* B19 MoRh in Pmma: r2SCAN lowest antisite pair formation energy 0.90 eV
* AgCuCdSiS₄ in Pc, #7, elements: metals: r2SCAN lowest antisite pair formation energy 0.18 eV
* SrGeSe₂ in Pmc2₁, #26: r²SCAN+rVV10 lowest antisite pair formation energy 1.16 eV
* Sc₄Te₄Se in C2/m, #12: r²SCAN+rVV10 lowest antisite pair formation energy 0.95 eV